DFT results

c-[CH(O)CHCHCHCH]* → CHCHCHCHCHO* on Mo(110) by optB88-vdW//rev-vdW-DF2 (remark: not checked against measurements) → reaction energy (each species adsorbed separately) -0.40 eV
elementary step MoO(NH3)* → MoO(NH2)* + H* on β-Mo2N(001) (Mo/N termination) by r²SCAN+rVV10//rev-vdW-DF2 (remark: this method puts whole depositions too far uphill) → reaction energy (each species adsorbed separately) -1.32 eV